Simulation summary

fcc Cu (111)/cubic CaSe (100) interface / r2SCAN+rVV10 / shortest interatomic distance across the interface: 2.52 Å / interfacial dipole: 1.94 eV